Calculated properties

ordered In$_{0.5}$Ga$_{0.5}$S$_{0.5}$Se$_{0.5}$, 2D form / PET-OMat-S (machine-learned potential) / softest optical mode frequency at q = 0 (negative if unstable): 42.30 cm^-1